Crystal, Symmetry, Case, Theory, Remark, Total spin moment per cell [Bohr magnetons], Highest spin magnetic moment among all atomic sites [Bohr magnetons]
orthorhombic silicon diselenide, -, "Mn-on-Si substitution, 1 out of 12", rVV10, -, 3, 2.864
bixbyite manganese(III) oxide, "Ia3̄, cubic", "neutral interstitial H atom, simulation box of 40 atoms", r2SCAN+rVV10, -, 63, 3.558
MnMg₂BaSe₄, "Cmcm, orthorhombic", "neutral vacant Mg site, simulation box of 32 atoms", GGA-PBEsol, doubtful: it relaxed to a cell whose proportions differ from the given one's by over 8%, 0.664, 3.845
Zr₃Al₂Zn₃N₈, "Cm, monoclinic", "C-on-N substitution (site 5 of 6), 1 out of 16", AK13, -, 1, 0.325
FeSi-type RuSi, P213, "Fe substituting for Si, 1 in 16", r²SCAN, -, 4, 3.309
ZnMgSeTe, "R3m, rhombohedral", "Sb-on-Se substitution, 1 out of 7", GGA-PBEsol, -, 1, 0.236
ZnWO4, P2/c, "Cu substituting for W, 1 in 4", r²SCAN, -, 3, 0.939
γ-nickel orthosilicate, -, "Be-on-Ni substitution, 25% Be substitution", LMBJ, -, 6, 1.800
SnClBr, "Pnma, orthorhombic", "neutral Cl self-interstitial, simulation box of 24 atoms", rVV10, doubtful, 0.333, 0.072
BiMnNa, "P4/nmm, tetragonal", "neutral interstitial H atom, simulation box of 24 atoms", HSE, doubtful, 0.000, 4.288
inverse spinel nickel aluminate, "Imma, orthorhombic", "neutral vacant Al site (6-fold site), simulation box of 28 atoms", GGA-PBEsol, -, 5, 0.944
Na₂FrSbS₄, "I4̄2m, tetragonal", "neutral vacant Sb site, simulation box of 32 atoms", r2SCAN+D3(BJ), -, 1, 0.139
MgH₄O₂I₂, "C2/m, monoclinic", "Te-on-I substitution, 1 out of 6", GGA-PBEsol, -, 1, 0.322
Mg2SnGeN4, Pmn21, "Au substituting for Mg, 1 in 8", GGA-PBEsol, -, 1, 0.240
cation-ordered rock salt lithium orthoniobate, -, "N-on-O substitution (next to 3 Li and 3 Nb), 1 out of 16", GGA-PBEsol, -, 1, 0.530
In2Al2BAs5, R3m, "Hf substituting for In (site 2 of 2), 1 in 8", r²SCAN, "doubtful: the moment doesn't fit the electron count, so bands are partly filled on this k-mesh", 0.770, 0.248